With HISS, we obtain for cubic MnIrCoSi (F-43m) (at 12 GPa) an electronic DOS in a window of about ±0.2 eV centered on the Fermi energy of 0.161 states/eV per atom, an electron spin polarization in an energy window around EF of 75.53 % and a largest atomic spin magnetic moment of 3.805 μB.
With HSE06, we obtain for orthorhombic InVO4 (Cmcm) a calculated minimum vertical band gap of 4.840 eV.
With HSE06, we obtain for monoclinic Ba2Cu2STeSe (Cm) (+2% biaxial strain in the (001) plane, other dimensions held) (remark: without LO-TO splitting) a highest-frequency Γ mode without LO–TO splitting of 239 cm⁻¹.
Calculations on triclinic NaHHfF6 (P1) with PBEsol yield a modulus of rigidity (Hill average) of 9.85 GPa, a Hill Young's modulus EH of 24.49 GPa, a ν (Hill average) of 0.244, a polycrystalline P-wave velocity of 2.615 km/s and a polycrystalline transverse sound velocity of 1.522 km/s.